r2SCAN run on Rh3Mg7 in C2/m, #12 finished: electrons per atom (filled shells, Rh 4d) = 9.0, band centre from the Fermi level (filled shells, Rh 4d) = -2.19 eV
r2SCAN run on LaCo2Cu in R3m finished: electrons per atom (filled shells, Cu 3d) = 9.7, band centre from the Fermi level (filled shells, Cu 3d) = -3.30 eV
r2SCAN run on Ni3Pt7 in P-1 finished: electrons per atom (filled shells, Ni 3d) = 8.7, band centre from the Fermi level (filled shells, Ni 3d) = -2.22 eV, electrons per atom (filled shells, Pt 5d) = 9.0, band centre from the Fermi level (filled shells, Pt 5d) = -3.54 eV
r2SCAN+U+rVV10 run on MnRbBr3 in P63/mmc, #194 finished: electrons per atom (filled shells, Rb 4p) = 6.0, band centre from the valence band top (filled shells, Rb 4p) = -9.95 eV, electrons per atom (filled shells, Mn 3d) = 5.2, band centre from the valence band top (filled shells, Mn 3d) = -3.20 eV, electrons per atom (filled shells, Br 4p) = 5.6, band centre from the valence band top (filled shells, Br 4p) = -1.96 eV
r2SCAN run on AgSrTeF in P4/nmm, #129 finished: electrons per atom (filled shells, Ag 4d) = 9.9, band centre from the valence band top (filled shells, Ag 4d) = -4.04 eV, electrons per atom (filled shells, Te 5s) = 1.8, band centre from the valence band top (filled shells, Te 5s) = -10.95 eV, electrons per atom (filled shells, Te 5p) = 5.1, band centre from the valence band top (filled shells, Te 5p) = -2.27 eV
r2SCAN+rVV10 run on C4H12F2Ga2N2O8P2 in P-1, #2 finished: electrons per atom (filled shells, N 2p) = 3.6, band centre from the valence band top (filled shells, N 2p) = -6.87 eV, electrons per atom (filled shells, H 1s) = 0.6, band centre from the valence band top (filled shells, H 1s) = -5.37 eV, electrons per atom (filled shells, Ga 4s) = 0.5, band centre from the valence band top (filled shells, Ga 4s) = -6.85 eV
r2SCAN+U+rVV10 run on CdCu5Br12 in C2/m, #12 finished: electrons per atom (filled shells, Cu 3d) = 9.5, band centre from the valence band top (filled shells, Cu 3d) = -3.37 eV, electrons per atom (filled shells, Cd 4d) = 10, band centre from the valence band top (filled shells, Cd 4d) = -7.47 eV, electrons per atom (filled shells, Br 4p) = 5.4, band centre from the valence band top (filled shells, Br 4p) = -2.08 eV
r2SCAN run on Ti2Cu4Zn in Immm finished: electrons per atom (filled shells, Ti 3d) = 3.1, band centre from the Fermi level (filled shells, Ti 3d) = -1.54 eV, electrons per atom (filled shells, Cu 3d) = 9.7, band centre from the Fermi level (filled shells, Cu 3d) = -3.27 eV, electrons per atom (filled shells, Zn 3d) = 9.9, band centre from the Fermi level (filled shells, Zn 3d) = -7.36 eV